DFT results

We ran harmonic transition-state theory on rev-vdW-DF2 on the bond-breaking step that turns adsorbed CHCCH into adsorbed CHCC plus hydrogen adatom on Al/Ru-terminated RuAl(110) (remark: this method missed its lab check on barriers) and found that its log10 k<sub>fwd</sub> (s⁻¹) at 200 °C is 8.1, its log10 k<sub>fwd</sub> (s⁻¹) at 300 °C is 9.0, its log10 k<sub>fwd</sub> (s⁻¹) at 400 °C is 9.7 and its log10 of the backward rate constant in site⁻¹ s⁻¹ at 300 °C and unit coverages is 5.7.